With transition-state theory on r²SCAN+rVV10, we obtain for GeCl4 adsorbed on 2×1-reconstructed Si(100) with both atoms of each dimer terminated by one H apiece (1.18 nm² supercell, gas pressure 10 Pa) (remark: not checked against measurements) a log10 of the equilibrium fractional coverage by the intact molecule, ignoring reactions (250 °C) of -9.5.